Computed values

the RPA on a second structure type (on r²SCAN's orbitals) gives MgCuAs (P4/nmm, No. 129) a RPA energy difference (half-Heusler minus reference structure) of 46 meV per atom.